First-principles data

Compound, Space group, System, observed, Method, Formation energy [eV atom⁻¹]
alpha-gallia, R-3c, -, "Ga2O3 (monoclinic, C2/m): formation enthalpy = -1089.1 kJ/mol (298 K)", r²SCAN, -2.07
Ga5Ti4, I4/mmm, -, -, r²SCAN, -0.43
AlIn2P3, I-4m2, -, -, r2SCANh, -0.51
Ir2O9Ra3, R-3c, -, -, r²SCAN, -1.85
CuCd2GaTe4, I-42m, -, -, r2SCAN+rVV10, -0.40
Au5Cd8, I-42m, no spin, -, r²SCAN, -0.13
Cl4MnSr, I4_1/a, -, -, r2SCAN+U+rVV10, -2.22
CdO5Si2, Pbam, -, -, r²SCAN, -2.46
Ca3NiSn3, C2/m, -, -, r2SCAN+rVV10, -0.66
BiNbTi2, P4/mmm, -, -, r²SCAN, -0.17
AgTe3, Im-3m, -, -, r2SCAN+rVV10, -0.02
MgPdAl, Imma, -, -, r2SCAN+rVV10, -0.63